Calculated properties

A15 V3Al by HSE12 -> density of states within about 0.4 eV of the Fermi energy 0.602 states/eV per atom, DOS spin polarization near EF -48.37 %, maximum atom-resolved spin moment 0.603 Bohr magnetons